Calculated properties

When Fe2IrB2 in No. 127 is calculated with r2SCAN, the mass density is 10.99 g/cm^3, the energy relative to competing phases is 88 meV atom⁻¹, the cohesion energy is 5.93 eV per atom and the total density of states (TDOS) at E_F is 0.55 per eV per atom.
When ordered K0.5Li1.5S in No. 164 is calculated with r2SCAN, the mass density is 1.89 g/cm^3, the energy relative to competing phases is 47 meV atom⁻¹ and the cohesion energy is 3.33 eV per atom.
We ran r2SCAN on MoRh2Cu in No. 26 and found that its formation energy per atom is -0.2 eV per atom.
When BiGeS4 in No. 2 is calculated with r2SCAN+rVV10, the computed energy gap is 1.5 eV.
We ran r2SCAN on Y3ZrCr6Mn2Al6C6 in No. 8 and found that its bulk modulus is 125 GPa.
When HfSiF8 in Pca21 is calculated with r2SCAN+rVV10, the formation energy per atom is -3.7 eV per atom.
When TaNb2O5 in No. 8 is calculated with r2SCAN, the cell volume per atom is 12 Å^3/atom.
We ran r2SCAN on AlTa3N6 in No. 115 and found that its magnetic moment per atom is 0.0 μ_B/atom.
When Ti2TcO6 in P21/c is calculated with HSE06, the average altermagnetic splitting ⟨ΔE⟩ from HSE06 is 0.060 eV.
When Be2MnO3 in No. 33 is calculated with r2SCAN+U, the computed minimum direct energy gap is 3.89 eV.
When GeV2O5 in No. 70 is calculated with r2SCAN+U, the formation energy per atom is -2.3 eV per atom.
We ran r2SCAN+rVV10 on NiMnS2 in P3m1 and found that its magnetic moment per atom is 0.0 μ_B/atom.
We ran r2SCAN on MnFeB in No. 12 and found that its magnetic moment per atom is 0.0 μ_B/atom.
We ran r2SCAN on Ta5BN2 in No. 166 and found that its mass density is 15.16 g/cm^3, its energy relative to competing phases is 133 meV atom⁻¹, its cohesion energy is 7.81 eV per atom and its total density of states (TDOS) at E_F is 0.35 per eV per atom.
We ran r2SCAN+rVV10 on Sn2RuSe6 in No. 12 and found that its mass density is 6.43 g/cm^3, its energy relative to competing phases is 36 meV atom⁻¹ and its cohesion energy is 3.76 eV per atom.
We ran r2SCAN+rVV10 on Th2OsTe in No. 194 and found that its mass density is 11.21 g/cm^3, its energy relative to competing phases is -48 meV atom⁻¹, its cohesion energy is 6.89 eV per atom and its total density of states (TDOS) at E_F is 0.29 per eV per atom.
When the (110) surface plane of Fe2GeO5 in No. 46 is calculated with r2SCAN, the E_surf is 1.1 J/m^2.
We ran PBEsol+DMFT at 600 K with a fixed double counting, paramagnetic on Rh2As in Fm-3m and found that its E_g (DMFT, paramagnetic) is 0.0 eV, its mass enhancement m*/m from DFT+DMFT is 1.14, its DMFT-calculated electronic heat capacity coefficient per f.u. is 2.8 mJ/(mol K²), its maximum instantaneous local moment along a single axis (DMFT) is 1.21 Bohr magnetons and its largest persistent on-site moment along one axis in the paramagnetic DMFT solution is 0.04 Bohr magnetons.
We ran r2SCAN on NiPd5In2 in I4mm and found that its mass density is 11.00 g/cm^3, its energy relative to competing phases is 43 meV atom⁻¹, its cohesion energy is 4.16 eV per atom and its total density of states (TDOS) at E_F is 0.32 per eV per atom.
When the (010) surface of Ba3Nb16O23 in Cmmm is calculated with r2SCAN, the work function φ is 2.5 eV.
When TlPr2MnTe5 in No. 1 is calculated with r2SCAN (remark: 4f moments left out), the maximum magnetic moment on an individual atom is 4.40 Bohr magnetons, the magnetic polarization J is 0.00 T, the absolute spin polarisation at the Fermi level is 0.00 % and the energy of the lowest non-ferromagnetic order relative to the ferromagnetic state is -93 meV per magnetic atom.
When TiNbMn4 in No. 186 is calculated with PBEsol, the mass density is 8.02 g/cm^3, the energy relative to competing phases is -1 meV atom⁻¹ and the total density of states (TDOS) at E_F is 1.64 per eV per atom.
When La2PdIrO6 in C2/c is calculated with r2SCAN, the maximum magnetic moment on an individual atom is 0.43 Bohr magnetons, the magnetic polarization J is 0.00 T and the energy of the lowest non-ferromagnetic order relative to the ferromagnetic state is -14 meV per magnetic atom.
We ran r2SCAN+U on TiIrF5 in No. 15 and found that its cell volume per atom is 14 Å^3/atom.
When CaCdVO3Te in P4/nmm is calculated with r2SCAN, the mass density is 5.70 g/cm^3, the energy relative to competing phases is 355 meV atom⁻¹, the cohesion energy is 4.63 eV per atom and the total density of states (TDOS) at E_F is 0.38 per eV per atom.
We ran r2SCAN on Ru2Nb2O5 in No. 11 and found that its formation energy per atom is -2.1 eV per atom.
When FePb2Sb in P-1 is calculated with r2SCAN+rVV10, the formation energy per atom is 0.0 eV per atom.
When the (012) surface of TaIrSi in Pnma is calculated with r2SCAN, the E_surf is 2.6 J/m^2.
We ran r2SCAN on AgTiNbO5 in No. 8 and found that its cell volume per atom is 13 Å^3/atom.
When GeN in No. 58 is calculated with r2SCAN, the computed minimum direct energy gap is 1.06 eV.
We ran r2SCAN on MnGeSi2N5 in P21/c and found that its computed minimum direct energy gap is 1.36 eV.
When the (211) surface plane of Mo3Fe2C in No. 213 is calculated with r2SCAN, the work function φ is 4.1 eV.